First-principles data

HfGeTe4 (Cmc21); rev-vdW-DF2; density 7.17 g/cm³; energy above competing phases -5 meV/atom; vs experimental value: density = 7.35 g/cm³ (orthorhombic, 113 K, X-ray density)